Simulation summary

r²SCAN ΔSCF gives an O atom (neighbours Ga at 1.80 Å (which has 4 O), Ga at 1.90 Å (5 O), Zn at 1.93 Å (4 O); 3.62 Å from the defect) at an O vacancy holding one H (charge -1; as H on metal; the missing O was bonded to 2 In, 1 Ga and 1 Zn; nearest metals In at 2.1 Å, Ga at 2.1 Å, Zn at 2.2 Å, In at 2.3 Å and Zn at 3.3 Å) in amorphous InGaZnO4 (remark: not checked against measurements; a learned potential made the glass; it may ionize in a larger cell; metals trap two of the electrons, and in HSE06 such forms are almost never as stable as charge +1; without the cell's charged background, about 0.2 eV higher per unit of positive charge) a core-level O 1s binding-energy shift (relative to its element's mean in the defect-free film) of -0.02 eV. PBEsol ΔSCF on r²SCAN+rVV10 geometries predicts that an O atom (in a molecule with no bond to the surface; bonded to H and C; donating an H bond to O) of intact adsorbed acetic acid on α-cristobalite SiO2(101) with 4.9 single silanols per nm² (coverage 0.61 per nm²) (remark: not checked against measurements) has a core-level O 1s binding-energy shift (relative to O bonded to H and C in gaseous AcOH) of -0.50 eV.